Computed values

formula, case, method, remark, result
atomic N adsorbed on Mo(110) precovered with 7.1 NH per nm², 1.12 nm² cell, rev-vdW-DF2, the layer has a lower arrangement that the search missed; the search may have missed a lower arrangement of the layer, minimum bond length from adsorbed-species nitrogen to surface molybdenum 1.98 Å
NEt3 adsorbed on bare β-Mo2N(001), "coverage 0.69 per nm², intact", r2SCAN+rVV10, "the surface is metastable, as it has a lower form", "min. d(N–Mo), adsorbate N to surface Mo 2.42 Å; maximum adsorption-induced C–N bond length change 0.039 Å; maximum adsorption-induced C–H bond length change 0.022 Å"
Mo(CH3C(CH2)(CH3)N) adsorbed on Mo/Si-terminated tetragonal MoSi2(110), -, rev-vdW-DF2, -, minimum bond length from adsorbed-species nitrogen to surface molybdenum 2.29 Å; intra-adsorbate C–H bond length 1.16 Å; d_C–C of the adsorbed species 1.53 Å; intra-adsorbate Mo–N bond length 2.02 Å; intra-adsorbate C–N bond length 1.48 Å